crystal  symmetry  case  functional  remark  result
O3* → O2* + O* step on the (211) facet of Rh precovered with 1.7 hfac per nm²  -  1.78 nm² cell, hfac: hexafluoroacetylacetonate  rev-vdW-DF2  this method missed its lab check on clean surfaces' barriers; the layer has a lower arrangement that the search missed; the search may have missed a lower arrangement of the layer  reverse activation barrier from the separately adsorbed products 2.64 eV; energy of the transition state relative to the gas-phase reactant -3.01 eV
polar orthorhombic hafnium oxide  #29  F–Ti defect pair (F_{O}–Ti_{Hf}), charge +2, spin 1/2, on the O site with 3 Hf at a mean 2.10 Å, about C1 symmetry, nucleus: O with 1 Ti at 2.10 Å, 2 Hf at 2.16 to 2.33 Å and 1 O at 2.23 Å, with the most spin  PBEsol on HSE06 geometries  the electron may be partly the host's own  isotropic ¹⁷O hyperfine coupling a -38.0 MHz; axial ¹⁷O hyperfine coupling b (A∥ = a + 2b) -74.8 MHz; quadrupole coupling eQVzz/h of ¹⁷O -6.28 MHz; net spin on the atom (in its Voronoi cell) 0.490 electrons
ruthenium  #194  interstitial C paired with W substituting for Ru, 96-site supercell  r²SCAN  not checked against measurements  binding energy (of the most stable configuration found, positive if they attract) 0.144 eV
BHI2(a) → BHI(a) + I(a) on the Mo(111) facet  -  -  r2SCAN+rVV10//rev-vdW-DF2  the same calculation in rev-vdW-DF2 missed its lab check; the saddle is mainly another motion than the bond's breaking; a reactant or product has no intact minimum; further bonds break past the saddle  activation barrier from the adsorbed reactant 0.02 eV; energy of the transition state relative to the gas-phase reactant -1.50 eV
single-silanol-terminated (101) surface of α-cristobalite SiO2 with a hydroxyl density of 4.9 nm⁻²  -  etch step (*O)SiCl3 + HCl(g) → *OH + SiCl4(g) (HCl breaking the last Si-O back bond; once the site has reacted with 2 HCl), 1.63 nm² cell  transition-state theory on RPBE//r2SCAN+rVV10  r2SCAN+rVV10 missed its lab check on barriers  log10 of the rate of crossing the barrier in s⁻¹ (from the gas at 1 Torr, per free site, 25 °C) -31.0; log10 of the rate of crossing the barrier in s⁻¹ (from the gas at 1 Torr, per free site, 250 °C) -16.8; log10 of the rate of crossing the barrier in s⁻¹ (from the gas at 1 Torr, per free site, 600 °C) -9.2; log10 of the rate constant of crossing the barrier in s⁻¹ (from the adsorbed state, 25 °C) -22.9
silicon  #194  hexagonal-diamond structure, in tension along [2-1-10], other stresses relaxed  r²SCAN  -  volume change (at 26.2% tensile strain) 7.0 %
gaseous OsOCl  -  name: chlorooxoosmium  binary-encounter-Bethe (BEB) theory on Hartree-Fock orbitals with an ωB97M-V threshold  not checked against measurements  electron-impact ionization rate coefficient (Maxwellian electrons, kT = 2 eV) 2.2e-16 m³/s; electron-impact ionization rate coefficient (Maxwellian electrons, kT = 3 eV) 1.8e-15 m³/s
the gas-phase oxidative addition W(CO)5 + HF → WHF(CO)5  -  -  PW6B95-D3(BJ)//ωB97X-D3(BJ)  the same calculation in ωB97M-V missed its lab check on transition metals' reaction enthalpies; the path may end in a higher isomer of the product  reaction enthalpy at 298 K -54.6 kJ/mol
cubic diamond (carbon)  -  Mg–C defect pair (Mg_{C}–C_{i}), charge -1, spin 1/2, about Cs symmetry, nucleus: C with 4 C at 1.41 to 1.60 Å and 1 Mg at 2.31 Å, 1.41 Å from the atom with the most spin  r2SCAN on HSE06 geometries  -  net spin on the atom (in its Voronoi cell) -0.008 electrons
AlI2* + CuI* → AlI3* + Cu* reaction on the θ phase of CuAl2, (101) surface, Al/Cu-terminated  -  -  RPBE//rev-vdW-DF2  a lower path, on which other bonds change too, may exist; only an estimate, as no saddle converged  activation barrier from the separately adsorbed reactants 0.39 eV
SiH2Cl2 + GeH2 → GeH2ClSiH2Cl (insertion, gas phase)  -  -  ωB97M-V//ωB97X-D3(BJ)  this method missed its lab check on activation energies  activation enthalpy at 298 K (from separated reactants, singlet path) 9.3 kJ/mol
undercoordinated Ge site (one dangling bond, three bonds to Ge) near the interface of a nitrided GeO2 film with its Ge(001) substrate  -  0.9 Å into the Ge from interface 2, total charge 0, reaction: Ge• + H2 → Ge-H + H  HISS  one path at one site in one model; not checked against measurements  reaction energy from separated reactants to separated products 1.53 eV
wurtzite AlN  P63mc  Mg on Al's site next to Zr on Al's site, charge +1, spin 1/2, about Cs symmetry, nucleus: Al with 4 N at 1.87 to 1.91 Å, 1.91 Å from the atom with the most spin  DD-PBE0 on HSE06 geometries  -  quadrupole coupling eQVzz/h of ²⁷Al 5.53 MHz; net spin on the atom (in its Voronoi cell) -0.004 electrons
a-Al2O3 (7.2 OH/nm²)  -  surface Al atom (bonded to 5 O; 3.6 Å below the adsorbate-free surface's top heavy atom) beside intact adsorbed Ti(OiPr)4, coverage 0.45 per nm²  r2SCAN ΔSCF on r2SCAN+rVV10 geometries  its lab check passed, but had no case like this; one small patch, and a learned potential made the glass; the surface is metastable, as it has a lower form; its calibration, in a metal, may not carry over; a bond of the surface opens  core-level Al 2p3/2 binding energy (from the vacuum level of the adsorbate-free surface, calibrated to one measured line) 79.31 eV
GaN(0001), with three Cl for every four top Ga atoms  -  one impact of a neutral 25 eV Ar atom, incident along the normal, aimed at a point 0.1 Å from the highest Ga atom, on a line that passes 1.78 Å from Cl 1.8 Å above the top and 1.85 Å from Cl 1.8 Å above the top, slab at 0 K, depths below the host's highest atom, negative above it  r2SCAN molecular dynamics  the total energy wasn't well conserved; one trajectory, not a mean  kinetic energy of the projectile (at 1.2 fs) 25.03 eV; kinetic energy of the projectile (at 7.1 fs) 24.93 eV; kinetic energy of the projectile (at 13 fs) 24.09 eV; kinetic energy of the projectile (at 19.2 fs) 20.85 eV; kinetic energy of the projectile (at 26.1 fs) 15.09 eV; kinetic energy of the projectile (at 34.1 fs) 11.65 eV
ScF3(100) at its fivefold site  -  ligand transfer F* + BBr3 → Br* + BFBr2, which hands Br to a top Sc atom (originally bonded to 5 F), 1.62 nm² cell  ωB97M-V//r2SCAN+rVV10  not checked against measurements  adsorption energy before reaction (negative if bound) -1.52 eV; reaction energy (from the separated reactants to the separated products) -0.80 eV; reaction energy (from the separated reactants to the adsorbed products, before desorption) -2.25 eV; desorption energy of the gaseous product 1.46 eV
a-InGaZnO (In:Ga:Zn = 5:1:6)  -  Zn atom (bonded to 4 O; to 5 O without the defect; 3.58 Å from the defect) at interstitial H (charge -1; as a hydroxyl; nearest metals Zn at 2.3 Å, In at 2.5 Å, Ga at 2.8 Å, In at 3.0 Å and Zn at 3.2 Å)  r²SCAN  such values missed their lab check; a learned potential made the glass; it may ionize in a larger cell; metals trap two of the electrons, and in HSE06 such forms are almost never as stable as charge +1; includes a lasting rearrangement of the glass; the sign means little, as η is near 1  quadrupole coupling C_Q of ⁶⁷Zn 20.0 MHz; field-gradient asymmetry η 0.90
amorphous Ga2O3 (a-Ga2O3)  -  Ga atom (bonded to 4 O; 3.34 Å from the defect) (the higher in coupling of 2 such) at an O vacancy (charge 0; the missing O was bonded to 3 Ga; nearest metals Ga at 1.4 Å, Ga at 1.5 Å, Ga at 2.3 Å, Ga at 3.3 Å and Ga at 3.3 Å)  HSE06 on r2SCAN geometries  such values missed their lab check; a learned potential made the glass  quadrupole coupling C_Q of ⁷¹Ga 12.2 MHz
a-InGaZnO4 with 6.9 OH/nm²  -  etch step *Zn + *OH + HF(g) + NH3(g) → *Zn-F + H2O(g) + NH3(g) (HF turning OH into H2O, with NH3 as the proton's relay, with its F going to Zn), 1.16 nm² cell  ωB97M-V//r2SCAN+rVV10  not checked against measurements; one patch of a glass that a learned potential made; the surface is metastable, as it has a lower form  co-adsorption energy of both molecules before reaction (negative if bound) -1.39 eV; reaction energy (from the separated reactants to the separated products) 0.26 eV; reaction energy (from the separated reactants to the separated products, at the best site found) -0.31 eV
cubic SrTiO3 (Pm-3m) with W at 6.25% of the Ti positions and a dopant density of 1.0 × 10²¹ /cm³  -  periodic array of neutral dopants, at the undoped r2SCAN lattice, site symmetry m-3m  r²SCAN  not checked against measurements; the moment in the relaxation may come from a coarse k-mesh  magnetic moment per dopant 0.94 μB
substitutional F on the O site in amorphous Ga-Zn-O (Ga:Zn = 5:1)  -  at an O site originally bonded to Ga at 1.84 Å, Ga at 1.86 Å, Zn at 2.03 Å  HSE06  a learned potential made the glass; not checked against measurements; one site in one model; it settled at another place or with other bonds  Fermi level, counted upwards from the conduction band minimum, at which the ion takes two electrons and parts into a neutral O vacancy and a distant ion (charge +1) -0.12 eV
rutile germanium dioxide  -  substitutional Hg impurity at the Ge site (Hg_{Ge}), charge +1, spin 1/2, about D2h symmetry, nucleus: Hg with 6 O at 2.00 to 2.08 Å, part of the defect and with the most spin  DD-PBE0 on HSE06 geometries  the isotropic part lacks core polarization  isotropic ¹⁹⁹Hg hyperfine coupling a -1047 MHz; axial ¹⁹⁹Hg hyperfine coupling b (A∥ = a + 2b) 141 MHz
4H-silicon carbide  -  substitutional Zn impurity at the Si site (Zn_{Si}), on the hexagonal site of Si, net spin 2 μB at charge 0 and 1 μB at charge -1, in a metastable form at charge 0 and -1  HSE06  the spin is unsure  transition level above valence band (0/-1) 0.72 eV; transition level below conduction band (0/-1) 2.42 eV
gaseous SbH2(NEt2)  -  name: (diethylamido)dihydridoantimony  ωB97M-V//ωB97X-D3(BJ)  the ion is at best metastable  change in the cation's energy on relaxing from the neutral's geometry -0.62 eV